DFT results

According to vdW-DF2, MeNH2 adsorbed on bare NiAl(110) (coverage 1.08 per nm², intact) has a shortest N-Al bond length between adsorbate and surface of 2.14 Å.